Compound	Space group	Theory	Shear elastic modulus [GPa]	Elastic modulus (E) [GPa]
tetragonal TiGaAl2	P4/mmm	r2SCAN	68	171
trigonal BaNiTeO6	P312	r2SCAN	48	124
Pd13Al2	P-1	PBEsol	55	150
double perovskite strontium aluminum tantalate	-	r2SCAN	118	292